a-GaAsSe (atomic ratio Ga:As:Se = 20:44:36)
functional: r²SCAN+rVV10
remark: a learned potential made the glass
average Born effective charge of As: 0.30 e
average Born effective charge of Ga: 2.48 e
average Born effective charge of Se: -1.76 e

a-Ga$_{18.3}$In$_{10.7}$Sn$_{9.2}$O$_{61.8}$
functional: r²SCAN+rVV10
remark: a learned potential made the glass
average Born effective charge of Ga: 3.00 e
average Born effective charge of In: 3.32 e
average Born effective charge of O: -2.07 e
average Born effective charge of Sn: 4.04 e

a-B–Ca–Al–O–N (27.9 at.% B, 17.8 at.% Ca, 2.4 at.% Al, 29 at.% O and 22.8 at.% N)
functional: r²SCAN+rVV10
remark: a learned potential made the glass
average Born effective charge of Al: 2.65 e
average Born effective charge of B: 1.91 e
average Born effective charge of Ca: 2.38 e
average Born effective charge of N: -2.11 e
average Born effective charge of O: -1.86 e

a-Nb$_{18.5}$Si$_{7.9}$Zr$_{3.9}$O$_{69.7}$
functional: r²SCAN+rVV10
remark: a learned potential made the glass; the cells have voids
average Born effective charge of Nb: 5.75 e
average Born effective charge of O: -2.26 e
average Born effective charge of Si: 4.00 e
average Born effective charge of Zr: 5.30 e